amorphous 5:1:6 indium-gallium-zinc oxide, O atom (neighbours Zn at 1.96 Å (which has 3 O), Zn at 1.97 Å (4 O), In at 2.11 Å (5 O), In at 2.16 Å (5 O); 2.71 Å from the defect) at an O vacancy (charge 0; the missing O was bonded to 2 In and 2 Zn; nearest metals Zn at 1.7 Å, In at 1.8 Å, In at 2.0 Å, Zn at 2.4 Å and Zn at 3.1 Å) / HSE06 ΔSCF on r²SCAN geometries (remark: not checked against measurements; a learned potential made the glass) / XPS chemical shift ΔE_b of the O 1s level relative to its mean in the defect-free film 0.91 eV
m-HfO2, C interstitial defect, spin-polarized, total moment 1 μB at charge state -3 and 0 μB at charge state -4, not the lowest-energy structure but a metastable one at charge state -3 / HSE06 hybrid DFT (remark: one charge is never the lowest (negative U); the same atoms are lower as another defect; such barriers missed their lab check, and real ones can be far lower) / electron capture barrier E_b (classical, CCD, initial charge state q = -3) 0.04 eV / Marcus barrier for electron capture in charge state -3 0.06 eV
extra W atom at an in-layer interstitial site of free-standing ML 2H-WSe2 at 4% tensile biaxial strain / r²SCAN+rVV10 (remark: not checked against measurements) / binding energy of the free neutral atom to the sheet (positive if bound) 5.08 eV
reaction (Cp)* → CHCHCHCHCH* on Si-terminated TaSi2(10-12) / harmonic transition-state theory on rev-vdW-DF2 (remark: this method missed its lab check on barriers) / log10 of the rate constant of the forward reaction in s⁻¹ at 200 °C 1.7 / log10 of the rate constant of the forward reaction in s⁻¹ at 300 °C 3.6 / log10 of the rate constant of the forward reaction in s⁻¹ at 400 °C 4.9 / base-10 logarithm of the reverse reaction rate constant in s⁻¹ at 300 °C 1.7
α-quartz SiO2, defect pair of substitutional P on the Si site and substitutional As on the Si site, charge +1, spin 1/2, about C1 symmetry, nucleus: O with 1 Si at 1.65 Å and 1 As at 1.78 Å, 1.78 Å from the atom with the most spin / DD-PBE0 on HSE06 geometries (remark: this charge is never the stable one) / isotropic hyperfine parameter a for ¹⁷O -66.4 MHz / anisotropic ¹⁷O hyperfine coupling constant b (A∥ = a + 2b) -44.0 MHz / electric quadrupole interaction constant eQV_zz/h of O-17 -6.73 MHz / ∫(ρ↑ − ρ↓) dV over the atom's Voronoi cell 0.238 electrons
vacuum-separated ZrO2 (101) slab containing 8 cation planes and constructed from the non-centrosymmetric orthorhombic structure (space group Pca2_1), polarization along c, HCl adsorbed on both sides, 3 per side per 37 Å² surface cell / r²SCAN on r²SCAN+rVV10 geometries (remark: not checked against measurements; includes the effect of the field from its faces' net charge; it may have no barrier to the lower form; only metastable) / slab energy in excess of the bulk crystal and free HCl at 0 K, divided by the total area of both surfaces 0.032 J m-2 / E_form from bulk monoclinic P21/c and free molecular HCl at 0 K 59.3 meV per cation / binding energy per adsorbed HCl relative to the pristine film (negative for favorable binding) -1.442 eV
amorphous InGaZnO4, O atom (bonded to 1 In, 1 Ga and 2 Zn; 3.08 Å from the defect) at an O vacancy (charge +2; the missing O was bonded to 2 In and 2 Zn; nearest metals Zn at 2.0 Å, In at 2.2 Å, In at 2.5 Å, Zn at 2.6 Å and Ga at 3.1 Å) / r2SCAN meta-GGA (remark: such values missed their lab check; a learned potential made the glass; includes a lasting rearrangement of the glass) / ¹⁷O quadrupole coupling constant (C_Q) 2.70 MHz / EFG asymmetry parameter η 0.48
decomposition of adsorbed CCHCHCCC to adsorbed CCHCHC and adsorbed C2 on Al/Ir-terminated IrAl(110) / harmonic transition-state theory on rev-vdW-DF2 (remark: this method missed its lab check on barriers) / log10 of the rate constant of the forward reaction in s⁻¹ at 200 °C -4.3 / log10 of the rate constant of the forward reaction in s⁻¹ at 300 °C -1.2 / log10 of the rate constant of the forward reaction in s⁻¹ at 400 °C 0.9 / 300 °C reverse rate constant per site at unit coverages, log10(k/s⁻¹) -0.2